First-principles data

When a Si dangling bond (backed by three Si, a centre of the Pb family) near the interface of SiO2 on (111)-oriented Si (structure model 2) (1.6 Å from interface 1 on the Si side) is calculated with TASK (remark: one site in one model; the same calculation in HSE06 failed its lab check), the trap energy ET − EV for the 0/-1 transition, referenced to the Si valence band is 0.63 eV.